Calculated properties

Q: What does RPBE at r²SCAN's lattice give for B on Ga's site next to interstitial F in wurtzite GaN [P63mc] (charge -1, C3v symmetry)?
A: The length of the defect's B-F bond is 1.381 Å.